Simulation summary

the Si-N cleavage reaction in silicon nitride wet etching by aqueous HF$_{2}$⁻ (model cluster SiF$_{3}$-N(SiH$_{3}$)$_{2}$) (1 further explicit water, etchant at 1 mol/L, associative path) was studied in ωB97M-V/C-PCM//B3LYP-D4 (remark: this method missed its lab check; with so few waters the separated reactants lie too high, so the etchant seems too reactive), where its relative Gibbs energy of the pre-reactive complex (25 °C, separated reactants as zero) equals 33.7 kJ mol⁻¹, its free energy of intermediate 1 (adduct) at 25 °C with respect to the separated reactants equals -25.8 kJ mol⁻¹, its ΔG(TS2) vs. separated reactants (Si–O formation, 2 H transfers, 25 °C) equals 22.0 kJ mol⁻¹, its G(INT2, adduct) − G(separated reactants) at 25 °C equals -31.5 kJ mol⁻¹, its free energy at 25 °C of the third activated complex (cleavage of the Si-N bond) with the separated reactants taken as zero equals -31.4 kJ mol⁻¹ and its ΔG of the product complex vs. separated reactants (25 °C) equals -66.9 kJ mol⁻¹.